revTPSS gives orthorhombic Cd₃ZnSeS₃ [Pmm2] (remark: doubtful: it includes the strain energy of another functional's geometry) an enthalpy of mixing ΔH_mix from the Pmm2 end members Cd₃ZnSe₄ and Cd₃ZnS₄ of 1.098 meV atom⁻¹.